Calculations on 3R-tungsten disulphide (R3m) (sheared by +3.6% between the [11-20] and [1-100] axes) with PET-OMat-S+D3(BJ) (machine-learned potential) yield a lowest zone-center optical phonon frequency (negative if imaginary) of 290.1 1/cm.
Calculations on K4Ba4AsP3 (P-43m) with MACE-MPA-0 (machine-learned potential) yield an E_form of -0.7 eV per atom.
With DFT-HSE06, we obtain for SrLu2O4 (strontium lutetium oxide) (Cmcm) a computed direct band gap of 4.814 eV.
Calculations on Fe3Si (triiron silicide) (Fm-3m) (uniaxial strain ∥ [001]: -1.6%) with HISS yield a computed energy band gap of 0.0 eV. Experiment gives unstrained Fe3Si (Fm-3m) a band gap of 0 eV (metallic, no gap).